Q: What does DFT-r2SCAN give for Yb₃B₅O₁₂ in Pmna, no. 53?
A: The formation energy relative to the convex hull is 0.0 meV per atom, the crystal binding energy relative to isolated atoms is 6.55 eV per atom, the ρ_calc is 6.97 g cm⁻³ and the ΔEf with SOC is -3.017 eV per atom.

Task: estimate the DFT-r2SCAN result for RuRh₄Pd in P4/mmm, no. 123.
Answer: formation energy 0.05 eV per atom